DFT results

With r2SCAN ΔSCF on HSE06 geometries, we obtain for a Zr atom (bonded to 6 O at 1.96 to 2.52 Å; 1.8 Å from the defect's centre; 2.3 Å into the amorphous Hf0.5Zr0.5O2 from the interface) at an O vacancy (charge +2; 2.7 Å into the amorphous Hf0.5Zr0.5O2 from the interface) in a stack of amorphous Hf0.5Zr0.5O2/amorphous SiO2 heterostructure (remark: atoms' shifts narrowly missed their lab check; one small model of the interface; includes a wider rearrangement of the stack; atoms move off their sites) a Zr 3d CLS vs. the same atom with the defect absent of 0.32 eV.